- Ni3Co3Ga2 (Pmmm), (001) biaxial strain, ε = +3.6%: DFT (PBEsol) lattice constant a 3.585 Å, lattice parameter b 3.742 Å, c-axis lattice parameter 6.724 Å, mass density 9.063 g/cm^3, average nearest-neighbour interatomic distance 2.447 Å, distance from gallium to the closest atom in its first coordination shell 2.450 Å
- Rb2PdH6 (Fm-3m): SOGGA ΔEf -0.3 eV atom⁻¹